Calculated properties

compound & case & functional & remark & result \\
\hline
pristine platinum (111) surface & one impact of a neutral 4 eV Xe atom, incident at 45° from the normal, on a line that passes 0.89 Å from Pt at the top and 1.11 Å from Pt at the top, slab at 0 K & PBEsol molecular dynamics & not checked against measurements; one trajectory, not a mean & substrate broken-bond count (final state) 0.00 \\
defect complex of N_O and H near the interface of amorphous Al$_2$O$_3$ on amorphous In$_3$GaZn$_2$O$_8$ & 2.4 Å into the amorphous In3GaZn2O8 from interface 1 & r2SCAN & one site in one model; includes a wider rearrangement of the stack; the passivant doesn't stay bonded at the defect; its depth differs with its charge; not checked against measurements & energy gain on capture of a free H atom (positive if bound) without change of the charge state +4 3.05 eV \\
bare CoSi2(111), ending in a Si-Co-Si trilayer & ordered monolayer of the amine C18H39N (R-NH2 → RNH2*, R = octadecyl), 3.28 molecules per nm², 2 per cell & rev-vdW-DF2 & - & total number of gauche linkages in the tails 0 per cell; mean number of surface anchoring bonds 1 per molecule; mean molecule–substrate nitrogen–silicon bond distance 2.05 Å \\
Ti(CH$_3$)Cl$_2$ + SiH$_3$Cl abstraction channel of the gas-phase Ti(CH$_3$)Cl$_3$ + SiH$_3$ reaction & - & transition-state theory with Eckart tunneling on ωB97M-V//ωB97X-D3(BJ) & not checked against measurements; overstated, as the saddle lies below the reactants & log10(k$_∞$/k$_{coll}$) at 100 °C -4.0; log10(k$_∞$/k$_{coll}$) at 200 °C -4.1; log10(k$_∞$/k$_{coll}$) at 300 °C -4.2; log10(k$_∞$/k$_{coll}$) at 400 °C -4.2 \\
Cl hopping along the coincidence-site interface of Cu(111) with Si-terminated cubic 3C-SiC(111) & matched at 13:9 surface cells, rotated by 13.9°, SiC strained by -1.4% and -1.4% & r2SCAN & this method missed its lab check; an idealized interface & activation energy for diffusion along [$\bar{1}$01] (including any defect formation energy) 2.62 eV; activation energy for diffusion along [1$\bar{2}$1] (including any defect formation energy) 2.62 eV; activation energy in the easiest direction minus the bulk value 1.18 eV; Q$_{gb}$ − Q$_v$ + E$_{seg}$ (minimum over directions, E$_{seg}$ < 0 for segregation) -0.37 eV \\
amorphous InGaZnO$_4$ with one added Cd atom & charge +2, mean over cells & DD-PBE0 on r2SCAN geometries & not checked against measurements; a learned potential made the glass; a lower path may be missing; the glass settles at the lowest site, which raises the barrier & overall barrier to travel 10 Å from the most stable position 2.34 eV \\
amorphous SiO$_2$ surface model (OH coverage = 4.1 nm⁻²) & band of the bend of CH bonded to two C and Ru (mixed with the C-C stretch of CH bonded to two C and Ru; the highest in wavenumber of 4 such; 2 modes per cell) at the reacting site before the step O-H* + O-Ru(C5H5)* → (O)2Ru* + CpH (earlier: RuCp2 binds at O-H and loses Cp as CpH), 1.5 nm² cell & r2SCAN+rVV10 & such values missed their lab check in r2SCAN+rVV10; one small patch, and a learned potential made the glass & intensity-weighted average harmonic wavenumber 1420 1/cm; harmonic wavenumber after deuteration (H → D) 1301 1/cm \\
dangling bond on a Ga atom bonded to three N, with S added, near the interface of Si$_3$N$_4$ on the polar orientations of GaN & 0.6 Å into the GaN from interface 1, the Ga face, (0001), of GaN against Si3N4 & TASK & one site in one model; a metastable level in HSE06; a lower structure may be missing; the passivant also bonds to other atoms; its rebonding leaves an atom further out short of a bond; the same calculation in HSE06 missed its lab check & (+1/0) charge transition level above the VBM of GaN 1.36 eV \\